## CuCdAlTe3 in C2221, temperature: 300
r2SCAN results
lattice thermal conductivity along [001] at room temperature obtained by solving the BTE with r2SCAN force constants: 4.90 W/(m K)

## In3GeO6 in Cmc2_1, orthorhombic
r2SCAN results
intrinsic resistivity at 300 K: 31.6 μΩ-cm

## LaIr2As2 in P4/nmm, tetragonal
rev-vdW-DF2 results
V/N: 18.7 A^3/atom

## double perovskite NiMnSc2O6
r2SCAN results
calculated bandgap energy: 1.79 eV

## EuGd3S4 in R-3m, rhombohedral
r2SCAN results
V/N: 22.5 A^3/atom

## Sc3Mo4(01-12) surface in R-3m, rhombohedral
r2SCAN results
specific surface energy: 1.79 J/m²

## calcite LuBO3
PBEsol, with the gap widened to HSE06's results
optical dielectric constant ε∞ with the gap opened to match HSE06: 3.1
static permittivity εs (HSE06-corrected band gap): 12.6

## InSbSe in Pnma, orthorhombic
r2SCAN+rVV10 results
V/N: 29.5 A^3/atom

## Co5Al4Ge in P4/mmm, tetragonal
r2SCAN results
G: 111 GPa
Young's modulus: 276 GPa

## LiAgGa2Te4 in I-4, tetragonal
DD-RSH-CAM with spin-orbit coupling results
calculated bandgap energy: 2.02 eV

## scheelite SrWO4 in I41/a
DD-r2SCANH with spin-orbit coupling results
calculated bandgap energy: 7.53 eV

## Ni7ZnAs2 in I4/mmm, tetragonal
r2SCAN results
magnetization M: 0.00 Bohr magnetons per atom